Simulation summary

* α-cristobalite SiO₂(101) at a single-silanol coverage of 4.9 groups/nm², etch step (*NH)(*O)2SiF + HF(g) + NH3(g) → (*NH)(*O)SiF2 + *OH + NH3(g) (HF breaking the Si-O back bond, with NH3 as the proton's relay; NH in place of one of the site's O neighbours), A_cell = 1.63 nm²: r²SCAN+rVV10 (remark: not checked against measurements) E_rxn (non-interacting products minus non-interacting reactants) 0.13 eV, E(separated products) − E(separated reactants) at the best site found -0.42 eV, energy of the adsorbed products relative to the separated reactants -0.47 eV
* wurtzite GaN with In on 8.33% of the cation sites, (0001) film at -2% biaxial strain, one quasi-random Ga44In4N48 cell, single domain: GGA-PBEsol (remark: the same calculation in r2SCAN+rVV10 missed its lab check) out-of-plane d33,f of a substrate-clamped film 1.44 pm/V
* gaseous N2H, name: diazenyl radical: ωB97X-D3(BJ) (remark: the neutral has a lower form) distance between the N atoms 1.168 Å, length of the N–H bond 1.053 Å, H-N-N angle 117 degrees
* the aqueous oxidation of the Ge-H bond of Ge(OH)3-H by peracetic acid, 3 further explicit waters, etchant at 1 mol/L, multistep oxidation: r²SCAN-D4/SMD//B3LYP-D4 (remark: this method missed its lab check; B3LYP-D4 and ωB97M-V disagree, so the saddle may be misplaced; ωB97M-V's barriers for Ge and SiGe are far above those from measured etch rates) largest free energy barrier at 25 °C measured from the reactants or any preceding minimum 74.7 kJ/mol, log10 of the reaction rate per bond in 1/s from the Eyring equation at 25 °C with 1 M etchant -0.3
* ZnInGaO4 [R3m], Ge on Ga's site, ordered model, charge +1, no free-carrier scattering, 1e20 defects/cm³, averaged over directions: PBEsol (partly with r²SCAN force constants) + T-matrix and Boltzmann transport (remark: the same calculation in r2SCAN missed its lab check on dopants that give free carriers; the defect's scattering is probably a little low; the real, disordered material conducts heat much less well) 300 K lattice thermal conductivity with phonon MFPs boundary-limited to 20 nm 5.35 W m-1 K-1, 300 K lattice thermal conductivity with phonon MFPs boundary-limited to 100 nm 9.60 W m-1 K-1, 300 K lattice thermal conductivity with phonon MFPs boundary-limited to 1000 nm 16.3 W m-1 K-1
* H-covered Si(110), reaction SiH3(g) + H* → SiH4(g) (abstraction by a radical) at a surface Si atom, 1.25 nm² cell: r²SCAN+rVV10 (remark: not checked against measurements) reaction energy with both reactants and products at infinite separation -0.51 eV, reaction energy ΔE, separated reactants → adsorbed products (before desorption) -0.65 eV, desorption energy of the gas-phase product 0.14 eV
* amorphous In-Ga oxide (In:Ga = 3:1), O atom (bonded to 1 In and 2 Ga; 3.20 Å from the defect) at an O vacancy (charge 0; the missing O was bonded to 3 In and 1 Ga; nearest metals In at 1.9 Å, In at 2.2 Å, In at 2.5 Å, Ga at 3.1 Å and Ga at 3.5 Å): r²SCAN (remark: not checked against measurements; a learned potential made the glass; it may ionize in a larger cell; includes a lasting rearrangement of the glass; with the core hole its sign may differ) initial-state chemical shift of the O 1s binding energy from its mean in the defect-free film 0.13 eV, defect-induced initial-state shift in the O 1s binding energy of the same atom 0.09 eV
* amorphous Si3N4 with 4.3 NH2 and 4.3 NH per nm², carrying the product of Ru(dmbd)(CO)3 → Ru(dmbd)(CO)2* + CO, reaction Ru(dmbd)(CO)2* + H2 → Ru(dmbd)(CO)(H2)* + CO (with the co-reactant's H-H bond parted), in-plane cell area 1.16 nm²: HSE06-D3(BJ)//r²SCAN+rVV10 (remark: not checked against measurements; its edge-sharing tetrahedra may be unusually reactive; one patch of a glass that a learned potential made; the ligand could probably leave far faster unaided; the slab has a lower form) activation barrier from the adsorbed state 2.02 eV, transition-state energy relative to the separated reactants 1.92 eV
* Sn-doped polar orthorhombic HfO₂ (Pca2₁) with Sn on 6.25% of cation sites, 0 GPa, Hf₃₀Sn₂O₆₄ quasirandom supercell, single configuration, single domain, 1-axis on the long axis, 3-axis on the polarization vector as defined from cubic fluorite: r²SCAN (remark: not checked against measurements) C11 339 GPa, C22 408 GPa, C33 399 GPa, C23 126 GPa, C13 87 GPa, C12 129 GPa
* aluminum adatom on the mixed aluminum–copper-terminated (20-1) face of CuAl in the C2/m structure, most stable displacive 1×1 reconstruction found, indexed in the β = 125° cell: r²SCAN (remark: this method missed its lab check on pure metals' adatoms; this form of the face wouldn't be stable in equilibrium) migration energy along [0-10] 0.48 eV, diffusion activation energy parallel to [0-10], including the defect formation energy, for the stoichiometric crystal at 300 °C 0.83 eV, migration barrier across [0-10] 1.08 eV, diffusion activation energy Q = E_f + Em across [0-10], stoichiometric crystal at 300 °C 1.43 eV
* [VO₂F(OH)]⁻ = [VO₃F]²⁻ + H⁺ (aqueous): LC-ωPBE-D3(BJ)/SMD//B3LYP-D4 with no outer waters and a literature proton hydration energy (remark: the same calculation in ωB97M-V/SMD missed its lab check; the method's mean absolute error on like measurements is 4.1 log units) dissociation constant (pKa, 25 °C) 15.4
* a 4-layer stack of BN in Ab Bc Ab Bc stacking, sites lettered from the bottom, anions in capitals: optB86b-vdW (remark: not checked against measurements) atom-averaged electrostatic potential of layer 2 minus that of layer 1 (counting from the bottom) 156.8 mV, atom-averaged electrostatic potential of layer 3 minus that of layer 2 (counting from the bottom) -134.1 mV, atom-averaged electrostatic potential of layer 4 minus that of layer 3 (counting from the bottom) 112.4 mV
* the reaction cyclo[C(CH2CH3)(SiI2)CHCHCHCH]* → (EtCp)* + SiI2* on Ni/Si-terminated NiSi(111): rev-vdW-DF2 (remark: not checked against measurements; the surface itself rearranges; a bond is so stretched that an adsorbate may be little more than its pieces) reaction energy with each species adsorbed separately -0.64 eV
* one Cr atom on free-standing pristine monolayer 1T-SnS2: r²SCAN+rVV10 (remark: not checked against measurements; assumes that the spin changes freely) ΔE‡ for passage through the sheet, relative to the landing site 2.77 eV
* aqueous cleavage of the Ge-Si bond of GeH-Si at a corner of a ten-atom cage cut from silicon and capped with H, as on a (111) face, with Si elsewhere (a cluster model of SiGe) by water, model with 3 extra explicit waters, reacting directly in pure water without forming an adduct: ωB97M-V/C-PCM//B3LYP-D4 (remark: this method missed its lab check; the change with temperature is unreliable; ωB97M-V's barriers for Ge and SiGe are far above those from measured etch rates) log10 of the reaction rate per bond in 1/s from the Eyring equation for pure water at 80 °C -18.4, log10 of the reaction rate per bond in 1/s from the Eyring equation for pure water at 160 °C -14.0
* orthorhombic (Pca2_1) Hf₀.₅Zr₀.₅O₂(001) ferroelectric capacitor with W(110) electrodes at zero bias, 8 cation planes thick, ordered alloy, bcc W strained to fit the film, abrupt single-domain model, polarization counted from cubic fluorite, with 1/2 O removed and 1/2 F added for each outermost cation at its top interface, at the bottom electrode: LDA on r²SCAN+rVV10 geometries (remark: the same calculation in r2SCAN+rVV10 missed its lab check; includes any change in the interface's bonding) n-type Schottky barrier for P away from the electrode relative to P toward it -0.21 eV
* NH adsorbed on Si-terminated PtSi(011) (axes b < a < c): r²SCAN+rVV10//rev-vdW-DF2 (remark: the same calculation in rev-vdW-DF2 missed its lab check; the surface itself rearranges) reaction energy of formation from gaseous NH₃ and gaseous H₂ 0.17 eV
* amorphous In-Zn oxide (In:Zn = 2:1), O atom (neighbours In at 2.13 Å (which has 5 O), In at 2.22 Å (5 O), In at 2.25 Å (5 O), In at 2.31 Å (6 O); 2.76 Å from the defect) at an O vacancy (charge +2; the missing O was bonded to 3 In; nearest metals In at 2.2 Å, In at 2.2 Å, In at 2.8 Å, In at 3.3 Å and In at 3.6 Å): LAK ΔSCF on r²SCAN geometries (remark: not checked against measurements; a learned potential made the glass; includes a lasting rearrangement of the glass; without the cell's charged background, about 0.2 eV higher per unit of positive charge) O 1s core-level shift (CLS) from the mean O binding energy in the pristine film 1.08 eV
* gas-phase reaction SnCl2(NMe3) → SnCl2 + NMe3: a collision-limit estimate on r²SCAN-D4//PBE0-D3(BJ) (remark: not checked against measurements) log10 of the upper-bound first-order rate constant (s⁻¹) in the high-pressure limit at 200 °C 6.2, log10 of the upper-bound first-order rate constant (s⁻¹) in the high-pressure limit at 300 °C 8.3, log10 of the upper-bound first-order rate constant (s⁻¹) in the high-pressure limit at 400 °C 9.7
* pristine (111) face of Cu₂O, ordered monolayer of the carboxylic acid C11H5F17O2 (R-COOH → RCOO* + H*, R = 1H,1H,2H,2H-perfluorodecyl, H* on a surface anion), 2.15 × 10¹⁴ molecules/cm², 2 per cell: BEEF-vdW on rev-vdW-DF2 geometries (remark: this kind of calculation missed its lab check; such changes were mostly too negative; a non-stoichiometric surface may be more stable; protons moved, so the layer isn't quite the equation's product; includes a rearrangement of the surface) coating-induced vacuum level shift without band bending 0.10 eV
* an α-In2Se3-type monolayer of In2Se3, at -2% biaxial strain, uniform polarization reversal at fixed lattice: LDA (remark: not checked against measurements) switching barrier 22.76 meV per 5-atom cell
* step in which adsorbed CHCHO and adsorbed O react to give adsorbed CCHO and adsorbed OH on Mo(321): r²SCAN+rVV10//rev-vdW-DF2 (remark: the same calculation in rev-vdW-DF2 missed its lab check) ETS − EIS, with the reactants adsorbed separately as the initial state 1.16 eV
* bond scission in adsorbed CH₃NH₂ yielding CH₂NH₂* + H* on the Si/Ti-terminated (131) plane of the C54 polymorph of TiSi₂ (Miller indices for a < b < c): optB88-vdW//rev-vdW-DF2 (remark: not checked against measurements) reaction energy with each species adsorbed separately 0.41 eV
* indium-doped wurtzite Al₀.₈₃Sc₀.₁₇N (12.5% of cation sites), zero stress, one Al₃₄Sc₈In₆N₄₈ special quasirandom structure (SQS): HSE (remark: the same calculation in r2SCAN+rVV10 missed its lab check) kt2 (electromechanical coupling) 10.4 %